DFT results

Calculations on the reaction [In(NH$_3$)$_2$(H$_2$O)$_4$]³⁺ + NH$_3$ ⇌ [In(NH$_3$)$_3$(H$_2$O)$_3$]³⁺ + H$_2$O in aqueous solution with PBE0-D3(BJ)/SMD//B3LYP-D4 with 12 explicit outer waters (remark: the same calculation in ωB97M-V/SMD missed its lab check; the method's mean absolute error on like measurements is 2.2 log units) yield a log10 of the binding constant at 25 °C of 4.1.
With HSE06 on r2SCAN geometries, we obtain for a Ga atom (neighbours O at 1.83, 1.87 and 1.89 Å; H at 1.60 Å; nearest metal Ga at 3.14 Å; 1.6 Å from the defect) at interstitial H (charge -1; as H on metal; nearest metals Ga at 1.6 Å, In at 2.1 Å, Ga at 2.9 Å, Ga at 3.3 Å and Ga at 3.7 Å) in non-crystalline In–Ga–Zn oxide with [In]:[Ga]:[Zn] = 2:1:1 (remark: such values missed their lab check; a learned potential made the glass; usually not the lowest form at this charge; includes a lasting rearrangement of the glass) a quadrupole coupling C_Q of ⁷¹Ga of -14.5 MHz and a field-gradient asymmetry η of 0.10.
With HSE06 (relaxed in HSE06), we obtain for a substitutional nitrogen impurity (N_O) in amorphous In-Ga-Zn-O of composition In:Ga:Zn = 2:1:3 (local environment of the original O: three In–O bonds (2.05, 2.28, 2.29 Å), one Zn–O bond (2.16 Å)) (remark: a learned potential made the glass; not checked against measurements, and a related check on crystals missed; the RPA puts such levels lower in energy; one site in one model) a transition level below conduction band (+1/-1) of 0.52 eV.
With ωB97M-V//ωB97X-D3(BJ), we obtain for the gas-phase ion-pair formation e⁻ + PMe2(NHMe) → PMe2⁻ + NHMe⁺ (rearranged) + e⁻ (remark: not checked against measurements) a thermochemical threshold energy at 0 K of 8.58 eV.
With RPBE, we obtain for a 2-atom Au cluster on bare ZrN(100) (unreacted with the surface) (remark: the same calculation in r2SCAN+rVV10 missed its lab check; the program warned about an electronic state) an energy of the heaped or upright form less the flat-lying form of 1.26 eV.
Calculations on the Σ5 (210)[001] symmetric tilt grain boundary in diamond-cubic C with r2SCAN (remark: not checked against measurements) yield a work of separation of 9.40 J/m².
With PBEsol, we obtain for gallium mononitride (P6$_3$mc) (wurtzite phase, under pure shear stress on the (10$\bar{1}$0) plane in the [0001] direction) (remark: not checked against measurements; in r2SCAN an instability sets in before the peak) an engineering shear strain at the peak stress of 35 %.
With r2SCAN-D4/SMD//B3LYP-D4, we obtain for the two-HF pathway for Si–N cleavage of the silicon nitride model cluster Si(OH)$_3$-N(SiH$_3$)$_2$ in water (associative route in 1 M pre-associated etchant with 3 extra explicit solvent waters) (remark: this method missed its lab check; ωB97M-V's Si-N barriers are far below those from measured etch rates) a Gibbs energy barrier at 25 °C (largest rise from the reactants or any minimum reached first) of 61.3 kJ/mol and a log10 of the Eyring rate per bond in s⁻¹ (25 °C, 1 mol/L of preassociated etchant) of 2.1.
With DD-PBE0, we obtain for an H-occupied O vacancy in amorphous Ga-Zn oxide with Ga:Zn = 1:1 (average over sites) (remark: a learned potential made the glass; not checked against measurements) a lowest single-hop barrier (charge +1, from H on metal to a hydroxyl) of 1.55 eV and a lowest single-hop barrier (charge +1, H moves among the metals) of 1.95 eV.
Calculations on a free-standing (111) film of 5 cation layers cut from monoclinic (P21/c) HfO2 (with 6 H2O taken up on each face per 49 Å² cell) with r2SCAN+rVV10 (remark: not checked against measurements) yield a mean cation Bader charge in cation layer 1 (counted from the surface, mean of both faces) of 2.66 e, a mean cation Bader charge in cation layer 2 (counted from the surface, mean of both faces) of 2.65 e and a mean cation Bader charge in cation layer 3 (counted from the surface, mean of both faces) of 2.65 e.
Calculations on adsorbed BH$_2$F on Ru(0001) with RPBE//rev-vdW-DF2 (remark: the same calculation in rev-vdW-DF2 missed its lab check on binding energies; a bond is so stretched that an adsorbate may be little more than its pieces) yield a harmonic free energy of adsorption at 10 Pa (200 °C) of -0.53 eV, a harmonic free energy of adsorption at 10 Pa (300 °C) of -0.30 eV and a harmonic free energy of adsorption at 10 Pa (400 °C) of -0.06 eV.
Calculations on Sc-doped tetragonal (P42/nmc) HfO$_2$ with Sc on 6.25% of cation sites and compensating vacancies on 1.56% of O sites (epitaxially strained to the (001) plane of the polar phase at -3% biaxial strain, in its own lowest-energy orientation, single Hf$_{30}$Sc$_2$O$_{63}$ SQS) with r2SCAN+rVV10 yield an effective coordination number of Sc of 6.4, a mean bond length of Sc of 2.145 Å, an effective coordination number of Hf of 6.6, a mean bond length of Hf of 2.122 Å, an effective coordination number of O of 3.4 and a mean bond length of O of 2.123 Å.
Calculations on Nd-doped monoclinic HfO$_2$ (P21/c) with Nd on 18.8% of cation sites and charge-compensating vacancies on 4.69% of O sites (no applied stress, one SQS realization with cell contents Hf$_{26}$Nd$_6$O$_{61}$) with r2SCAN+rVV10 (remark: not checked against measurements; the polar phase is strongly distorted) yield an energy relative to the polar Pca21 phase of 8.1 meV per formula unit.
With ωB97X-D3(BJ), we obtain for gaseous SnPhCl3⁻ (doublet, anion of: trichloro(phenyl)tin) a zero-point energy of 2.551 eV.
With r2SCAN-D4//ωB97X-D3(BJ), we obtain for the gas-phase dissociative electron attachment e⁻ + nPrSH → CH2CH2SH + CH3⁻ (parent molecule: 1-propanethiol) (remark: not checked against measurements) a thermochemical threshold energy at 0 K of 3.48 eV.
With ωB97X-D3(BJ), we obtain for the product complex of the gas-phase ligand exchange GaF3 + Si2H6 → GaHF2 + SiH3SiH2F (singlet) a Si-F distance (bond that the reaction forms) of 1.68 Å and a Si-F Mayer bond order (bond that the reaction forms) of 0.82.
With one-shot HSE06 on r2SCAN+rVV10 orbitals and geometries, we obtain for a free-standing Hf$_{0.5}$Zr$_{0.5}$O$_2$ slab (parent phase: tetragonal P42/nmc, orientation: (110), cation layers: 7) (indices defined for lattice constants 3.6, 3.6, 5.2 Å, hafnium and zirconium occupying alternate planes, nothing adsorbed) (remark: not checked against measurements; the film left that phase as it relaxed, and what it became depends on the search; the k-mesh can miss a band edge) an ionisation energy (face with the higher vacuum level) of 8.23 eV, an ionisation energy (face with the lower vacuum level) of 8.13 eV, an electron affinity (face with the higher vacuum level) of 2.91 eV, an electron affinity (face with the lower vacuum level) of 2.80 eV and a theoretical band gap (counting any surface states) of 5.32 eV.
With optB88-vdW//rev-vdW-DF2, we obtain for iodine transfer from adsorbed SiH$_2$I to the Si-terminated TiSi(210) surface (b < c < a setting) to form adsorbed SiH$_2$ (remark: not checked against measurements) a reaction energy (each species adsorbed separately) of -0.05 eV.
With r2SCAN+rVV10, we obtain for one Ti atom on free-standing graphene with a four-atom hole (one C and its three neighbours) whose 6 rim atoms each carry one H (where it lands) a Bader charge of Ti of 1.30 e, a Hirshfeld moment of Ti of 1.32 μB, a net spin moment of 2 μB and a shortest Ti-C distance of 2.08 Å.
With r2SCAN+rVV10, we obtain for polar orthorhombic (Pca21) Hf0.5Zr0.5O2 with Sc on 6.25% of the cation sites and compensating vacancies on 1.56% of the O sites ((111) film at -1% biaxial strain, one quasi-random Hf15Zr15Sc2O63 cell) a mean Bader charge of Sc of 2.11 e, a mean Bader charge of Hf of 2.72 e, a mean Bader charge of Zr of 2.69 e and a mean Bader charge of O of -1.36 e.
With B2GP-PLYP-D3(BJ)//ωB97X-D3(BJ), we obtain for the gas-phase dissociative ionization e⁻ + TaCl4(OMe) → TaCl3(OMe)⁺ + Cl + 2 e⁻ (remark: not checked against measurements) a thermochemical threshold energy at 0 K of 10.29 eV.
Calculations on the elementary step CHC(CH)OH* + * → CHCOH* + CH* on Ni(111) with harmonic transition-state theory on optB88-vdW//rev-vdW-DF2 (remark: the same calculation in rev-vdW-DF2 missed its lab check on barriers; the barrier may be too low, as DFT didn't follow the whole path) yield a log10 of the forward rate constant in s⁻¹ (200 °C) of 4.4, a log10 of the forward rate constant in s⁻¹ (300 °C) of 5.9, a log10 of the forward rate constant in s⁻¹ (400 °C) of 6.9 and a log10 of the backward rate constant in s⁻¹ (300 °C, per site at unit coverages) of 4.3.
With CCSD(T)//ωB97X-D3(BJ), we obtain for the gas-phase dissociation SnMe2(NH2)2 → SnMe2(NH2) + NH2 (remark: not checked against measurements) a bond dissociation energy at 0 K of 3.28 eV.
Calculations on the gas-phase dissociative ionization e⁻ + Nb(OEt) → Nb + OEt⁺ (rearranged) + 2 e⁻ with B2GP-PLYP-D3(BJ)//ωB97X-D3(BJ) (remark: not checked against measurements) yield a thermochemical threshold energy at 0 K of 10.61 eV.